Computed values

Task: estimate the ωB97X-D3(BJ) result for gaseous PHCl2⁺ (doublet, cation of: dichlorophosphine).
Answer: interatomic distance d(P-H) 1.410 angstrom, centre-to-ligand P–Cl distance 1.934 angstrom, angle subtended at P by two Cl atoms 114 deg and angle subtended at P by Cl and H 109 deg

Q: What does PBE0-D3(BJ) give for gaseous PHMe2?
A: The P-L bond length (L bound through H) is 1.421 angstrom, the P-L bond length (L bound through C) is 1.844 angstrom, the intrinsic atomic orbital (IAO) charge of the central P atom is 0.37 e and the atoms-in-molecules (AIM) charge of the central P atom is 1.52 e.